Calculated properties

amorphous InGaZnO<sub>4</sub>, O atom (bonded to 2 In and 1 Zn; 3.72 Å from the defect) at an O vacancy holding two H (charge +2; as one H on metal and a hydroxyl; the missing O was bonded to 3 In; nearest metals In at 2.0 Å, In at 2.1 Å, In at 2.3 Å, Zn at 3.1 Å and In at 3.2 Å); HSE06 on r2SCAN geometries (remark: such values missed their lab check; a learned potential made the glass); NQCC C_Q for ¹⁷O 3.46 MHz
amorphous oxide with a metal composition of In:Ga:Zn = 2:1:1, O atom (bonded to 4 In; 3.99 Å from the defect) at an O vacancy (charge 0; the missing O was bonded to 3 In and 1 Zn; nearest metals Zn at 1.7 Å, In at 2.1 Å, In at 2.1 Å, In at 2.6 Å and In at 3.5 Å); HSE06 on r2SCAN geometries (remark: such values missed their lab check; a learned potential made the glass); NQCC C_Q for ¹⁷O 3.36 MHz
amorphous oxide with a metal composition of In:Ga:Zn = 3:1:2, O atom (bonded to 1 In and 2 Zn at 1.88 to 2.14 Å), non-defective cell, melt-quench realization 2; LAK on r2SCAN geometries (remark: such values missed their lab check; a learned potential made the glass; the sign means little, as η is near 1); NQCC C_Q for ¹⁷O -1.61 MHz
amorphous oxide with a metal composition of In:Ga:Zn = 2:2:1, O atom (bonded to 2 Ga and 1 Zn; 3.20 Å from the defect) at interstitial H (charge +1; as a hydroxyl; nearest metals Ga at 2.3 Å, Ga at 2.5 Å, Zn at 2.6 Å, In at 2.7 Å and Zn at 3.2 Å); HSE06 on r2SCAN geometries (remark: such values missed their lab check; a learned potential made the glass); NQCC C_Q for ¹⁷O 5.14 MHz